- amorphous InGaZnO₄ with a low mass density of 5.53 g cm⁻³, Zn atom (with a share of the trapped electrons; neighbours O at 1.98, 2.20 and 2.23 Å; nearest metal Ga at 2.42 Å; 1.77 Å from the defect) at an O vacancy (charge 0; the missing O was bonded to 1 Ga and 2 Zn; nearest metals Ga at 1.4 Å, Zn at 1.8 Å, Ga at 2.9 Å, Zn at 3.1 Å and Ga at 3.8 Å): r2SCAN (remark: not checked against measurements; a learned potential made the glass; with the core hole its sign may differ) initial-state Zn 1s binding-energy shift (relative to its element's mean in the defect-free film) 0.74 eV, initial-state Zn 1s binding-energy shift (relative to the same atom without the defect) 0.47 eV